Calculated properties

optB86b-vdW run on Ba4Ta2O9 (P63/m), Hf substituting for Ta, 1 in 4 finished: net spin moment of the cell = 1 μB, largest spin moment on one atom = 0.143 μB
r²SCAN run on ordered Mg0.25Zn0.75Cu (P4/mmm), neutral copper vacancy (V_{Cu}), supercell size: 32 atoms, reference: pure elements finished: formation energy = 0.40 eV